{"compound": "YRuIrSi2", "space_group": "I-4m2", "method": "r2SCAN meta-GGA", "bulk modulus [GPa]": 176}
{"compound": "Y5Sn2Ge2", "space_group": "Cmce, no. 64", "method": "r2SCAN meta-GGA", "bulk modulus [GPa]": 64}
{"compound": "TiCr3Ge2C2", "space_group": "P3m1, no. 156", "method": "r2SCAN meta-GGA", "bulk modulus [GPa]": 104}
{"compound": "Mg17Al12", "space_group": "I-43m, no. 217", "method": "r2SCAN meta-GGA", "bulk modulus [GPa]": 54}
{"compound": "Hf3Co2Rh", "space_group": "P4/mmm, no. 123", "method": "r2SCAN meta-GGA", "bulk modulus [GPa]": 164}
{"compound": "double perovskite Sr2LuRuO6", "method": "r2SCAN meta-GGA", "bulk modulus [GPa]": 156}
{"compound": "BaLaAg2Sb2", "space_group": "P-3m1, no. 164", "method": "r2SCAN+rVV10", "bulk modulus [GPa]": 56}
{"compound": "CoNi3Pt", "space_group": "P21/m", "method": "r2SCAN meta-GGA", "bulk modulus [GPa]": 220}
{"compound": "Zr3C2", "space_group": "C2/m, no. 12", "method": "r2SCAN meta-GGA", "bulk modulus [GPa]": 162}
{"compound": "YIrSi3", "space_group": "I4mm, no. 107", "method": "r2SCAN meta-GGA", "bulk modulus [GPa]": 139}
{"compound": "Ca3Ag2Ga4", "space_group": "C2/m, no. 12", "method": "r2SCAN meta-GGA", "bulk modulus [GPa]": 54}
{"compound": "MnPdCu4", "space_group": "C2/m", "method": "r2SCAN meta-GGA", "bulk modulus [GPa]": 151}
{"compound": "Mg2TiFeRh4", "space_group": "P4/mmm, no. 123", "method": "r2SCAN meta-GGA", "bulk modulus [GPa]": 175}
{"compound": "CaZn3Al", "space_group": "I4mm, no. 107", "method": "r2SCAN meta-GGA", "bulk modulus [GPa]": 62}
{"compound": "Ca2IrN2", "space_group": "I4/mmm, no. 139", "method": "r2SCAN meta-GGA", "bulk modulus [GPa]": 92}
{"compound": "LaCrAl5", "space_group": "P4/mmm, no. 123", "method": "r2SCAN meta-GGA", "bulk modulus [GPa]": 71}
{"compound": "Y4ZnAl3", "space_group": "P4/mmm, no. 123", "method": "r2SCAN meta-GGA", "bulk modulus [GPa]": 66}
{"compound": "Sc4C2Bi", "space_group": "R-3m", "method": "r2SCAN meta-GGA", "bulk modulus [GPa]": 90}
{"compound": "TaNb2C2", "space_group": "R-3m, no. 166", "method": "r2SCAN meta-GGA", "bulk modulus [GPa]": 264}
{"compound": "SrAgNiF6", "space_group": "P2_1/c, no. 14", "method": "r2SCAN+U", "bulk modulus [GPa]": 69}
{"compound": "SrAuGa3", "space_group": "Cmcm", "method": "r2SCAN meta-GGA", "bulk modulus [GPa]": 69}
{"compound": "Sc6Pt5In", "space_group": "Cmmm, no. 65", "method": "r2SCAN meta-GGA", "bulk modulus [GPa]": 130}
{"compound": "Sc2Te3", "space_group": "C2/m, no. 12", "method": "r2SCAN+rVV10", "bulk modulus [GPa]": 43}
{"compound": "Zr2TaRh", "space_group": "P4/mmm, no. 123", "method": "r2SCAN meta-GGA", "bulk modulus [GPa]": 157}